Formula & Space group & Functional & States at the Fermi level per eV per atom of its element (Ti 3d) & States at the Fermi level per eV per atom of its element (Mn 3d) & States at the Fermi level per eV per atom of its element (Fe 3d) & States at the Fermi level per eV per atom of its element (Ge 4s) & States at the Fermi level per eV per atom of its element (Ge 4p) \\
\hline
FeGeMnTi & #216 & r2SCAN & 0.44 & 0.50 & 0.57 & 0.025 & 0.14 \\